Within vdW-DF-cx, face-centered cubic Ir is found to have a D(E) averaged from about 0.4 eV below to about 0.4 eV above EF of 0.919 states/eV per atom.
The (010) surface of Sc6ZnAl5 [Cmmm] (7.1 Å film) was studied in r²SCAN, where its D(E) averaged from about 0.2 eV below to about 0.2 eV above EF equals 0.858 states/eV per atom.